Calculated properties

Calculations on Ge [Cmcm] with Tersoff (force field) yield a bulk modulus of 63 GPa. In the lab, Ge (diamond structure, Fd-3m) shows a bulk modulus of 77 GPa (single crystal).
With PBE+D3(BJ), we obtain for Sn2S2SeTe [P3m1] a bulk modulus of 35 GPa.
With DFT-PBE, we obtain for Mn [Im-3m] (remark: not the ground state) a bulk modulus of 247 GPa. In the lab, Mn (I-43m) shows a bulk modulus of 118 GPa (293 K).
With PET-OMAD-S (machine-learned potential), we obtain for CdMg3S2Se2 [P3m1] a bulk modulus of 51 GPa.